formula, space group, system, functional, remark, result, measured
"single Ru adatom on bare CoSi2(111), ending in a Si-Co-Si trilayer", -, before reaction with the surface, RPBE, the same calculation in r2SCAN+rVV10 missed its lab check, binding energy against the free atom (positive if bound) 6.16 eV, -
"wurtzite AlN doped with In (25% of all cation sites), with the dopants filling adjacent c-planes in sequence", -, "Al36In12N48 supercell, zero stress, monodomain", LDA, not checked against measurements, "piezoelectric constant e33 1.28 C/m²; piezoelectric constant e31 -0.55 C/m²; piezoelectric constant e15 -0.44 C/m²; piezoelectric constant e31,f of a clamped film -0.93 C/m²", -
a-InGaZnO4 obtained at a quenching rate of 270 K ps⁻¹, -, "O atom (bonded to 1 In and 3 Zn at 1.94 to 2.16 Å), no defects, quench #8", r2SCAN, such values missed their lab check; a learned potential made the glass, quadrupole coupling C_Q of ¹⁷O 3.32 MHz; field-gradient asymmetry η 0.45, -
amorphous oxide with a metal composition of In:Ga:Zn = 5:1:3, -, "O atom (bonded to 2 In and 3 Zn; 2.93 Å from the defect) at an O vacancy holding two H (charge +2; as one H on metal and a hydroxyl; the missing O was bonded to 3 In and 1 Zn; nearest metals In at 2.0 Å, In at 2.5 Å, In at 2.6 Å, Zn at 2.6 Å and In at 3.6 Å)", HSE06 on r2SCAN geometries, such values missed their lab check; a learned potential made the glass, quadrupole coupling C_Q of ¹⁷O -1.36 MHz, -
C2H4* dissociation to 2 CH2* on the Si termination of Mo5Si3(110), -, -, optB88-vdW//rev-vdW-DF2, not checked against measurements, reaction energy (each species adsorbed separately) 0.33 eV, -
pristine Ru(0001), -, "reaction HfCp(NMe2)3 → C11H22HfN3* + H* (by C-H scission; HfCp(NMe2)3 = (cyclopentadienyl)tris(dimethylamido)hafnium) at a full inhibitor layer of benzotriazole (bound by benzotriazole → C6H5N3*; 1.9 per nm²), less one molecule per cell,, surface cell area 1.57 nm²", r2SCAN+rVV10, not checked against measurements; a spectator ligand has slipped on or left its metal, "transition-state energy (relative to the separated reactants) -1.26 eV; activation barrier (from the adsorbed state) 0.47 eV; shift of the transition-state energy by the inhibitor (inhibited less uninhibited surface, each at its best site) 1.80 eV", -
"slab model of the tetragonal Hf0.5Zr0.5O2 (112) surface (P42/nmc, free-standing, 8 cation layers)", -, "indexed with a = 3.6 Å, b = 3.6 Å, c = 5.2 Å, alternating Hf/Zr layers, no adsorbates", HSE06 on r2SCAN+rVV10 geometries, "not checked against measurements; the film left that phase as it relaxed, and what it became depends on the search; the k-mesh can miss a band edge", ionisation energy (mean of both faces) 6.51 eV; electron affinity (mean of both faces) 1.42 eV; calculated band gap (counting any surface states) 5.10 eV, -
Al(CH3)3* + TaBr5* → Al(CH3)3Br* + TaBr4* on Al3Ta(110) (Al termination), -, -, harmonic transition-state theory on optB88-vdW//rev-vdW-DF2, "the same calculation in rev-vdW-DF2 missed its lab check on barriers; close to its periodic image, so may depend on the cell's size; only an estimate, as no saddle converged; further bonds break past the saddle", "log10 of the forward rate constant in s⁻¹ (200 °C, per site at unit coverages) 6.0; log10 of the forward rate constant in s⁻¹ (300 °C, per site at unit coverages) 7.1; log10 of the forward rate constant in s⁻¹ (400 °C, per site at unit coverages) 7.8; log10 of the backward rate constant in s⁻¹ (300 °C, per site at unit coverages) -1.9", -
the gas-phase reaction AlF3(OH2) → AlF3 + H2O, -, -, a collision-limit estimate on ωB97M-V//PBE0-D3(BJ), not checked against measurements, log10 of an upper bound on the high-pressure rate constant in s⁻¹ (200 °C) 2.9; log10 of an upper bound on the high-pressure rate constant in s⁻¹ (300 °C) 5.3; log10 of an upper bound on the high-pressure rate constant in s⁻¹ (400 °C) 6.9, -
c-In2O3, -, "N interstitial, charge 0, spin 1/2, about C1 symmetry, nucleus: O with 4 In at 2.14 to 2.25 Å, 2.78 Å from the atom with the most spin", PBEsol on HSE06 geometries, -, isotropic ¹⁷O hyperfine coupling a -8.16 MHz; axial ¹⁷O hyperfine coupling b (A∥ = a + 2b) -4.09 MHz; quadrupole coupling eQVzz/h of ¹⁷O 2.11 MHz; net spin on the atom (in its Voronoi cell) 0.025 electrons, -
aqueous cleavage of the Al-O bond of Al(OH)2(H2O)-OSi(OH)3 (a cluster model of a silicate of Al) by two HF, -, "reactants plus 3 explicit H2O, preformed etchant complex conc. 1 M, incoming group attaches to the metal first", LC-ωPBE-D3(BJ)/SMD//B3LYP-D4, "this method missed its lab check; includes the metal's uptake of water; the metal may hold too few waters; forms with a further bridge, which can be much lower, were left out", "Gibbs energy of the third intermediate relative to the separated reactants (with the bond whole and a new group other than water on the metal, 25 °C) -57.3 kJ/mol; Gibbs energy of the fourth transition state relative to the separated reactants (Al-O breaks, 25 °C) -46.2 kJ/mol; Gibbs energy of the product complex relative to the separated reactants (25 °C) -66.9 kJ/mol", -
the reaction AlH2(Cp)* → AlH2* + (Cp)* on Al-terminated γ-TiAl(110), -, -, r2SCAN+rVV10//rev-vdW-DF2, the same calculation in rev-vdW-DF2 missed its lab check; a bond is so stretched that an adsorbate may be little more than its pieces; the slab's lower magnetic state isn't used, activation barrier from the adsorbed reactant 0.82 eV, -
ZrSi2, Cmcm, "(010)-oriented surface, outer planes as cut: Zr/Si2/Zr/Si at depths of 0.0/2.1/4.3/5.0 Å, axes: 3.7 × 14.8 × 3.7 Å", RPBE//rev-vdW-DF2, not checked against measurements, work function 3.47 eV, ZrSi2 (Cmcm): work function = 3.95 eV
gaseous V(OH)3, -, name: trihydroxovanadium, ωB97X-D3(BJ), -, shortest V-O distance (center to ligand) 1.782 Å; longest V-O distance (center to ligand) 1.802 Å; smallest O-V-O angle 115 degrees; largest O-V-O angle 122 degrees, -
Ge(100)-(2×1):Cl with one Cl on each dimer atom, -, "etch step (*Ge)2GeCl2 + Cl(g) → (*Ge)GeCl3 + *Ge• (Cl• breaking the Ge-Ge back bond; once the site has reacted with 1 Cl2), 1.28 nm² supercell", HSE06-D3(BJ)//r2SCAN+rVV10, this method missed its lab check on barriers; includes the strain of a crowded layer; semilocal DFT tends to lower or remove radicals' barriers; the path was followed in a higher electronic state, activation barrier (from the adsorbed state) 0.19 eV; reverse barrier 2.13 eV, -
amorphous Ga-Zn-O with Ga:Zn = 5:1, -, "Zn atom (neighbours O at 1.97, 1.97, 2.01 and 2.13 Å; H at 1.83 Å; nearest metal Ga at 2.85 Å; 1.83 Å from the defect) at interstitial H (charge 0; as H on metal; nearest metals Zn at 1.8 Å, Zn at 2.3 Å, Ga at 2.5 Å, Ga at 2.9 Å and Ga at 3.1 Å)", HSE06 on r2SCAN geometries, a learned potential made the glass; this form is never the stable one in HSE06, net s spin on the atom (in its PAW sphere) -0.006 electrons; net p spin on the atom (in its PAW sphere) 0.007 electrons; net d spin on the atom (in its PAW sphere) 0.043 electrons, -
amorphous oxide with a metal composition of In:Ga:Zn = 3:1:2, -, "In atom (bonded to 5 O at 2.06 to 2.29 Å), no defects, quench #1", LAK on r2SCAN geometries, "such values missed their lab check, which had only other elements; a learned potential made the glass", quadrupole coupling C_Q of ¹¹⁵In -237 MHz, -
B in place of one Si atom 5.4 Å below the Si-terminated C49-TiSi2(021) surface, -, axes a < c < b, BEEF-vdW on rescaled rev-vdW-DF2 geometries, the same calculation in rev-vdW-DF2 missed its lab check on pure metals; the real surface would probably be partly covered by its own adatoms, "substitution energy (B taken from gaseous BH3 minus 3/2 H2, Si returned to solid Si) -0.38 eV", -
HfCp(NMe2)3 adsorbed on a free monolayer of WSe2, -, "molecular adsorbate, areal density 0.66 nm⁻²", HSE06-D3//r2SCAN+rVV10, not checked against measurements, adsorption energy (negative if bound) -1.16 eV, -
F⁻-induced Y–O bond scission in the Y2O3 model cluster Y(OH)2(H2O)-OY(OH)2(H2O) in water, -, "3 additional explicit water molecules, 1 M etchant, pathway in which the metal first binds the incoming group", PBE0-D3(BJ)/SMD//B3LYP-D4, "this method missed its lab check; the change with temperature is unreliable; the metal has fewer neighbors than in many solids, so may react far more easily than its film; the metal may hold too few waters; ωB97M-V's barriers on metals are below measured ones; forms with a further bridge, which can be much lower, were left out", "log10 of the Eyring rate per bond in s⁻¹ (80 °C, 1 mol/L of etchant) 4.4", -
gas-phase dissociation GeCl3(OSiMe3)⁻ → GeCl2(OSiMe3) + Cl⁻, -, -, ωB97M-V//ωB97X-D3(BJ), not checked against measurements, dissociation energy at 0 K 1.99 eV, -
amorphous oxide with a metal composition of In:Ga:Zn = 10:1:1, -, "In atom (bonded to 6 O at 2.15 to 2.32 Å), no defects, quench #1", r2SCAN with semicore states, "such values missed their lab check, which had only other elements; a learned potential made the glass; the sign means little, as η is near 1", quadrupole coupling C_Q of ¹¹⁵In -148 MHz, -
AlH(N(CH3)3)(a) → AlH(a) + N(CH3)3(a) on mixed Al/Rh-terminated RhAl (110), -, -, harmonic transition-state theory on r2SCAN+rVV10//rev-vdW-DF2, the same calculation in rev-vdW-DF2 missed its lab check on barriers; further bonds break past the saddle, "log10 of the forward rate constant in s⁻¹ (200 °C) -0.4; log10 of the forward rate constant in s⁻¹ (300 °C) 2.2; log10 of the forward rate constant in s⁻¹ (400 °C) 4.0; log10 of the backward rate constant in s⁻¹ (300 °C, per site at unit coverages) 6.1", -
an O vacancy in amorphous In-Ga oxide (In:Ga = 1:1), -, mean over samples, r2SCAN + transition-state theory, a learned potential made the glass; not checked against measurements, "log10 of the defect's diffusivity in cm²/s (charge +2, at 100 °C) -20.0; log10 of the defect's diffusivity in cm²/s (charge +2, at 200 °C) -16.2; log10 of the defect's diffusivity in cm²/s (charge +2, at 300 °C) -13.7; log10 of the defect's diffusivity in cm²/s (charge +2, at 400 °C) -11.9", -